Computed values

## Hf-Ag-Cu-Ni compound Hf8Ag2CuNi [I4/mmm]
SevenNet-l3i5 (machine-learned potential) results
average volume per atom: 19.5 Å³ per atom

## calcium magnesium gallium nitride (CaMg2Ga2N4) [Cm]
PET-MAD-S 1.6 (machine-learned potential) results
average volume per atom: 12.5 Å³ per atom

## magnesium mercury selenide (MgHg3Se4) [I-42m]
PET-MAD-S 1.6+D3(BJ) (machine-learned potential) results
average volume per atom: 28.4 Å³ per atom

## In3NPAs [P3m1]
SevenNet-0 (machine-learned potential) results
average volume per atom: 23.7 Å³ per atom

## Pb2CdSeSTe [Cm]
r²SCAN results
average volume per atom: 28.0 Å³ per atom

## CrB-type YGe [Cmcm], -3.6% uniaxial strain along [100]
r²SCAN results
average volume per atom: 22.5 Å³ per atom

## Sr-In-Zn-Ga compound SrInZn2Ga [Imm2]
PET-OMAD-S (machine-learned potential) results
average volume per atom: 21.2 Å³ per atom

## Ca-Pd-Ag compound CaPdAg [Imma]
optB88-vdW results
average volume per atom: 20.6 Å³ per atom

## NaAgLiRhH6 [P3m1]
OFR2 results
average volume per atom: 11.3 Å³ per atom

## Nb6GePt [Pm-3]
SG4 results
average volume per atom: 16.8 Å³ per atom

## barium phosphide (Ba2P) [I4/mmm]
PET-MAD-S 1.6 (machine-learned potential) results
average volume per atom: 35.3 Å³ per atom

## zirconium platinum bismuth antimonide (Zr6PtBiSb) [P-6]
r²SCAN results
average volume per atom: 22.4 Å³ per atom

## LaZnAsN [R3m]
SOGGA results
average volume per atom: 19.8 Å³ per atom

## zirconium gold germanide (ZrAuGe) [P-6m2]
r2SCAN+SOC results
average volume per atom: 18.3 Å³ per atom

## barium zirconium platinum oxide (Ba2ZrPtO6) [Fm-3m]
GGA-PBEsol results
average volume per atom: 13.6 Å³ per atom

## barium calcium ruthenium sulfide (Ba2CaRuS6) [I4/m]
GGA-PBEsol results
average volume per atom: 23.0 Å³ per atom